Computed values

At the DFT-r2SCAN level, ordered Hf₀.₅Zr₀.₅O₂ [P2₁/c, #14] (remark: without LO-TO splitting) shows a highest optical phonon frequency at Γ of 785 cm-1. According to DFT-r2SCAN, BaPtC3 [P-3m1] has a ρ of 7.06 g/cm³, an energy above the convex hull of competing phases of 178 meV/atom, a cohesive energy per atom of 6.32 eV atom⁻¹ and a D(E_F) of 0.23 per eV per atom. At the DFT-r2SCAN level, LaNi₄Al [Cmmm, #65] (element: Ni) shows an average screening contribution to the Ni 2p3/2 shift of -0.18 eV. According to DFT-r2SCAN, AgScO₂ [P6₃/mmc, #194] has a ρ of 5.57 g/cm³, an energy above the convex hull of competing phases of -32 meV/atom and a cohesive energy per atom of 5.64 eV atom⁻¹.